formula, case, functional, remark, energy of mixing from BiSbS3 and BiSbSe3 as such sheets [meV/atom]
BiSbSeS2, sheet, PBEsol+D3(BJ), doubtful: it includes the strain energy of another functional's geometry, 4.660
Bi3Sb3Se5S4, 2D sheet, HSE, doubtful: it includes the strain energy of another functional's geometry, 1.278